{"formula": "Sc₃CoZn", "sg": "Fmmm", "xc": "r²SCAN", "maximum local spin magnetic moment μ_spin within a sphere [μB]": 0.55}
{"formula": "BaLaCuS₃", "sg": "Pnma", "xc": "r2SCAN + spin-orbit coupling", "spin splitting ΔEVB [meV]": 0.00, "α (VB spin splitting) [eV Å]": 0.00, "spin splitting ΔCB [meV]": 0.00, "spin-splitting coefficient α for conduction electrons [eV Å]": 0.00}
{"formula": "SnOF₂", "sg": "Pca2₁", "xc": "r2SCAN+rVV10", "CB effective mass mn* within the layers [m_e]": 0.38, "electron effective mass for density of states calculations [m_e]": 0.45, "effective DOS Nc (T = 300 K) [cm⁻³]": 7.5e+18, "energy difference between the first and second conduction bands [eV]": 3.05, "hole eff. mass [m_e]": 6.4, "in-plane mh* [m_e]": 4.3}
{"formula": "C6H14ClNO5", "sg": "P21", "xc": "r2SCAN+rVV10 shifted to the HSE06 gap", "refractive index n for 589 nm light polarised almost normal to the a–b plane": 1.59, "refractive index at 589 nm in a direction 3° from the a axis": 1.60, "n (E ∥ b, λ = 589 nm)": 1.61}
{"formula": "BaS2F10", "sg": "C2/c", "xc": "r2SCAN+rVV10 shifted to the HSE06 gap", "direct absorption onset at α = 1 μm⁻¹ [eV]": 6.41, "computed absorption onset relative to the band gap [eV]": 0.01, "direct absorption onset at α = 10 μm⁻¹ [eV]": 6.46, "α_dir(589 nm) [per μm]": 0.00, "ideal solar cell efficiency for a 0.5 μm thick absorber with direct absorption only [%]": 0.0}
{"formula": "Sr₆Mg₂In", "sg": "Fmmm", "xc": "r²SCAN", "ΔHf [eV/atom]": -0.15}
{"formula": "Rb₂SeBr₂Cl₄", "sg": "I4/mmm", "xc": "r2SCAN+rVV10 shifted to the HSE06 gap", "no(589 nm)": 2.25, "refractive index at 589 nm for light polarized along c": 2.57}
{"formula": "Li₂HgBr₄", "sg": "I4̄", "xc": "r2SCAN+rVV10", "volume per atom [Å^3/atom]": 28.0}
{"formula": "Ba₄CePd₃O₁₂", "sg": "C2/m", "xc": "r²SCAN", "ΔHf [eV/atom]": -2.13}
{"formula": "rock-salt indium nitride", "xc": "r²SCAN", "stiffness matrix element C11 [GPa]": 293, "stiffness matrix element C12 [GPa]": 132, "stiffness matrix element C44 [GPa]": 135}
{"formula": "Rb₂SrNpO₄", "sg": "P2/m", "xc": "r2SCAN shifted to the HSE06 gap", "direct absorption onset at α = 1 μm⁻¹ [eV]": 3.37, "computed absorption onset relative to the band gap [eV]": 0.27, "direct absorption onset at α = 10 μm⁻¹ [eV]": 3.44, "α_dir(589 nm) [per μm]": 0.00, "ideal solar cell efficiency for a 0.5 μm thick absorber with direct absorption only [%]": 2.2}
{"formula": "CeNiP", "sg": "P63/mmc", "xc": "r²SCAN", "modulus of rigidity [GPa]": 63.6, "E [GPa]": 159, "Poisson ratio": 0.25, "ρ [g/cm³]": 7.08, "B [GPa]": 106, "universal anisotropy index (5G_V/GR + KV/KR − 6)": 0.02}
{"formula": "Fe₂O(BO₃) warwickite", "sg": "P2₁/c", "xc": "HSE06", "computed min. direct gap [eV]": 1.40}
{"formula": "YRh3Si2", "sg": "Imma", "xc": "r²SCAN", "stiffness matrix element C44 [GPa]": 117, "stiffness matrix element C55 [GPa]": 88.4, "stiffness matrix element C66 [GPa]": 82.2}
{"formula": "C12H14O3", "sg": "P-1", "xc": "r2SCAN+rVV10 shifted to the HSE06 gap", "index of refraction at 589 nm for light polarized 52° from the c-axis": 1.61, "refractive index at 589 nm in a direction 33° from the a axis": 1.66, "refractive index at 589 nm nearly normal to the ac plane": 1.68}
{"formula": "Nd₂ScSi₂", "sg": "P4/mbm", "xc": "r²SCAN", "volume-normalised absorption cross-section of a small spherical particle in water over 400–700 nm [μm²/μm³]": 16, "volume-normalised absorption cross-section of a small spherical particle in water over 700–1350 nm [μm²/μm³]": 5.0}
{"formula": "Ce₂PuSb₂N₂", "sg": "C2/m", "xc": "r²SCAN", "number of electrons in occupied 5d states per Ce atom": 1.8, "mean energy of the filled cerium 5d states measured from the valence band edge [eV]": -2.85, "number of electrons in occupied 4f states per Ce atom": 1.0, "mean energy of the filled cerium 4f states measured from the valence band edge [eV]": -1.22, "number of electrons in occupied 6d states per Pu atom": 2.2, "mean energy of the filled plutonium 6d states measured from the valence band edge [eV]": -2.99}
{"formula": "PdCu5Zn6", "sg": "Cmmm", "xc": "r²SCAN", "volume per atom [Å^3/atom]": 12.8}
{"formula": "Hf4TaFe5", "sg": "P4/mmm", "xc": "r²SCAN", "Fermi-level DOS projected onto Hf 5d orbitals (per eV per Hf atom)": 0.25, "Fermi-level DOS projected onto Ta 5d orbitals (per eV per Ta atom)": 0.52, "Fermi-level DOS projected onto Fe 3d orbitals (per eV per Fe atom)": 0.36}
{"formula": "Zr₄N₃S", "sg": "P6₃/mmc", "xc": "r²SCAN", "shortest Zr–N distance [Å]": 2.27, "shortest Zr–S distance [Å]": 2.64}
{"formula": "Ti₈GeSb₂", "sg": "C2/m", "xc": "r²SCAN", "principal EFG component Vzz at the Ge site [×10²¹ V/m²]": 4.30, "(Vxx − Vyy)/Vzz at the Ge site": 0.95, "magnitude of the Ge quadrupole coupling constant [MHz]": 20.4, "highest zero-field quadrupole resonance frequency of the Ge nuclei [MHz]": 3.13, "principal EFG component Vzz at the Sb site [×10²¹ V/m²]": -4.20, "(Vxx − Vyy)/Vzz at the Sb site": 0.72}
{"formula": "Sc6HfZr2", "sg": "C2/m", "xc": "r²SCAN", "ΔHf [eV/atom]": 0.03}
{"formula": "Y₅SiS₄", "sg": "I4/m", "xc": "r²SCAN", "reflectivity (450 nm) [%]": 25, "reflectivity (550 nm) [%]": 24, "reflectivity (633 nm) [%]": 17, "reflectivity (650 nm) [%]": 16}
{"formula": "KS₆Br", "sg": "P1̄", "xc": "r2SCAN+rVV10", "ΔHf [eV/atom]": -0.43}
{"formula": "LaZn9Al2", "sg": "I41/amd", "xc": "r²SCAN", "mean atoms-in-molecules (AIM) charge on La [e]": 1.45, "mean atoms-in-molecules (AIM) charge on Zn [e]": -0.35, "mean atoms-in-molecules (AIM) charge on Al [e]": 0.87}
{"formula": "GaH4Br", "sg": "P1", "xc": "r2SCAN+rVV10", "ΔHf [eV/atom]": -0.12}
{"formula": "Er₄Si₂O₇S₃", "sg": "I4₁/amd", "xc": "r²SCAN", "mean atoms-in-molecules (AIM) charge on Er [e]": 2.16, "mean atoms-in-molecules (AIM) charge on Si [e]": 3.32, "mean atoms-in-molecules (AIM) charge on O [e]": -1.61, "mean atoms-in-molecules (AIM) charge on S [e]": -1.33}
{"formula": "CoSn₂O₅", "sg": "Cmcm", "xc": "r2SCAN+U", "volume per atom [Å^3/atom]": 13.1}
{"formula": "C₁₂H₁₂BIN₂O₃", "sg": "P1̄", "xc": "r2SCAN+rVV10", "splitting of the top two valence bands [eV]": 0.11}
{"formula": "LaPd₅Sn", "sg": "P4/mmm", "xc": "r²SCAN", "volume-normalised absorption cross-section of a small spherical particle in water over 400–700 nm [μm²/μm³]": 16, "volume-normalised absorption cross-section of a small spherical particle in water over 700–1350 nm [μm²/μm³]": 4.4}
{"formula": "Rb₆Pd₃Br₄Cl₈", "sg": "Amm2", "xc": "r2SCAN+rVV10", "number of electrons in occupied 3p states per Cl atom": 5.6, "mean energy of the filled chlorine 3p states measured from the valence band edge [eV]": -2.38}
{"formula": "tetragonal Ca₃Mn₂Ge₃O₁₂ garnet", "xc": "r2SCAN+U", "number of electrons in occupied 2p states per O atom": 5.1, "mean energy of the filled oxygen 2p states measured from the valence band edge [eV]": -3.32}